At the r²SCAN level, K2SmMoO4(PO4) (Ibca) shows a B_0 of 56 GPa. At the r2SCAN+U+rVV10 level, iron(IV) fluoride (P2_1/c) shows a B_0 of 30 GPa. At the r²SCAN level, Mg4Au5Sn (P4/mmm) shows a B_0 of 90 GPa. According to r²SCAN, Mn4GaSiC2 (P-6m2) has a B_0 of 177 GPa. At the r²SCAN level, Fe2MoAl (Fm-3m) shows a B_0 of 158 GPa. At the r²SCAN level, Ca2MnAs2 (Ibam) shows a B_0 of 54 GPa. At the r2SCAN+U level, BiV2O6 (P-1) shows a B_0 of 125 GPa. According to r2SCAN+U, NiGeIrO6 (P-31c) has a B_0 of 161 GPa. According to r²SCAN, Ta4GeC2 (Cmcm) has a B_0 of 256 GPa. At the r²SCAN level, Co2Pt3 (I4/mmm) shows a B_0 of 237 GPa. At the r²SCAN level, BaYIn (P4/nmm) shows a B_0 of 29 GPa. At the r²SCAN level, Zr2Pt2Zn3 (C2/m) shows a B_0 of 148 GPa. According to r2SCAN+U, Zn2MnF6 (R3) has a B_0 of 59 GPa. According to r²SCAN, Hf6RuSb2 (P-62m) has a B_0 of 133 GPa. According to r²SCAN, CoGaSn (F-43m) has a B_0 of 121 GPa. At the r²SCAN level, Y5AsS4 (Immm) shows a B_0 of 95 GPa. According to r²SCAN, Ca2Ni2Rh (Immm) has a B_0 of 83 GPa. At the r²SCAN level, K2Cu(SeO4)2·6H2O (P21/c) shows a B_0 of 25 GPa. At the r²SCAN level, Gd3SbO7 (Cmcm) shows a B_0 of 165 GPa. According to r2SCAN+rVV10, C3H9Al3NO14P3 (Cc) has a B_0 of 42 GPa. At the r²SCAN level, Y5InGa2 (I4/mcm) shows a B_0 of 60 GPa. At the r2SCAN+U level, chromic fluoride (Pnma) shows a B_0 of 45 GPa. Measurements on CrF3 (R-3c) find a bulk modulus of 29.2 GPa. According to r²SCAN, Y4MgS7 (Cm) has a B_0 of 77 GPa. According to r²SCAN, AgAu4Sn (C2/m) has a B_0 of 111 GPa. At the r2SCAN+rVV10 level, AuInTe2 (I-42m) shows a B_0 of 23 GPa. According to r²SCAN, Be2Sn2As3P (C2) has a B_0 of 70 GPa. According to r²SCAN, Mg4Pd2Sn5 (P2/m) has a B_0 of 60 GPa. According to r2SCAN+rVV10, Hg3Se2S (Cc) has a B_0 of 56 GPa. According to r²SCAN, La2NiPdZn4 (Amm2) has a B_0 of 76 GPa. According to r2SCAN+rVV10, ZnMnAl4Se8 (P-4) has a B_0 of 44 GPa. At the r2SCAN+rVV10 level, Mg2SnSiAs4 (I-4) shows a B_0 of 61 GPa. At the r²SCAN level, YSc2MgZn4 (R-3m) shows a B_0 of 70 GPa.